{"compound": "loss of one O atom from adsorbed CHCCHO to the Cu(111) surface, leaving CHCCH* and O*", "method": "rev-vdW-DF2", "C–O distance in the transition state, breaking bond [Å]": 2.07, "imaginary frequency of the transition state (magnitude, rigid slab) [cm^-1]": 299, "q_ads(TS), net Bader charge [e]": -1.26, "zero-point energy correction to the forward activation energy [eV]": -0.11}
{"compound": "the reaction CH2C(O)CHCCH* → CH2CCHCCH* + O* on Mo(110)", "method": "rev-vdW-DF2", "C–O distance in the transition state, breaking bond [Å]": 1.74, "imaginary frequency of the transition state (magnitude, rigid slab) [cm^-1]": 538, "q_ads(TS), net Bader charge [e]": -2.40, "zero-point energy correction to the forward activation energy [eV]": -0.10}
{"compound": "the reaction CHOH* → CH* + OH* on Ru(10-15)", "method": "rev-vdW-DF2", "C–O distance in the transition state, breaking bond [Å]": 1.82, "imaginary frequency of the transition state (magnitude, rigid slab) [cm^-1]": 396, "q_ads(TS), net Bader charge [e]": -0.61, "zero-point energy correction to the forward activation energy [eV]": -0.05}
{"compound": "loss of one O atom from adsorbed CH₃CO to the Rh(211) surface, leaving CH₃C* and O*", "method": "rev-vdW-DF2", "C–O distance in the transition state, breaking bond [Å]": 1.89, "imaginary frequency of the transition state (magnitude, rigid slab) [cm^-1]": 462, "q_ads(TS), net Bader charge [e]": -0.76, "zero-point energy correction to the forward activation energy [eV]": -0.07}
{"compound": "CH₃OH(a) → CH₃(a) + OH(a) on the nickel (111) surface", "method": "rev-vdW-DF2", "C–O distance in the transition state, breaking bond [Å]": 1.95, "imaginary frequency of the transition state (magnitude, rigid slab) [cm^-1]": 506, "q_ads(TS), net Bader charge [e]": -0.21, "zero-point energy correction to the forward activation energy [eV]": -0.14}
{"compound": "the reaction COH* → OH* + C* on N/Ti-terminated TiN(100)", "method": "rev-vdW-DF2", "C–O distance in the transition state, breaking bond [Å]": 1.90, "imaginary frequency of the transition state (magnitude, rigid slab) [cm^-1]": 270, "q_ads(TS), net Bader charge [e]": -0.36, "zero-point energy correction to the forward activation energy [eV]": -0.06}
{"compound": "COOH(ads) → CO(ads) + OH(ads) on RuAl(100) with Al termination", "method": "rev-vdW-DF2", "C–O distance in the transition state, breaking bond [Å]": 1.77, "imaginary frequency of the transition state (magnitude, rigid slab) [cm^-1]": 125, "q_ads(TS), net Bader charge [e]": -1.96, "zero-point energy correction to the forward activation energy [eV]": -0.08}
{"compound": "the reaction HCO* → CH* + O* on Al-terminated γ-TiAl(110)", "method": "rev-vdW-DF2", "C–O distance in the transition state, breaking bond [Å]": 1.79, "imaginary frequency of the transition state (magnitude, rigid slab) [cm^-1]": 547, "q_ads(TS), net Bader charge [e]": -2.42, "zero-point energy correction to the forward activation energy [eV]": -0.06}
{"compound": "the reaction CH3C(O)CHC(CH2)O* → CH3CCHC(CH2)O* + O* on Co/Si-terminated CoSi(100)", "method": "rev-vdW-DF2", "C–O distance in the transition state, breaking bond [Å]": 1.98, "imaginary frequency of the transition state (magnitude, rigid slab) [cm^-1]": 380, "q_ads(TS), net Bader charge [e]": -2.08, "zero-point energy correction to the forward activation energy [eV]": -0.09}
{"compound": "CH₃CCHC(CH₃)O* dissociation to CH₃CCHCCH₃* + O* on the Al₃Sc(111) surface exposing both Al and Sc", "method": "rev-vdW-DF2", "C–O distance in the transition state, breaking bond [Å]": 1.81, "imaginary frequency of the transition state (magnitude, rigid slab) [cm^-1]": 421, "q_ads(TS), net Bader charge [e]": -2.86, "zero-point energy correction to the forward activation energy [eV]": -0.08}
{"compound": "CHOH* fragmentation step giving CH* + OH* on a NiSi(111) slab with an Ni/Si mixed termination", "method": "rev-vdW-DF2", "C–O distance in the transition state, breaking bond [Å]": 1.83, "imaginary frequency of the transition state (magnitude, rigid slab) [cm^-1]": 406, "q_ads(TS), net Bader charge [e]": -1.65, "zero-point energy correction to the forward activation energy [eV]": -0.05}
{"compound": "the reaction CH3CO* → CH3C* + O* on Co/Si-terminated CoSi2(110)", "method": "rev-vdW-DF2", "C–O distance in the transition state, breaking bond [Å]": 1.73, "imaginary frequency of the transition state (magnitude, rigid slab) [cm^-1]": 318, "q_ads(TS), net Bader charge [e]": -1.82, "zero-point energy correction to the forward activation energy [eV]": -0.06}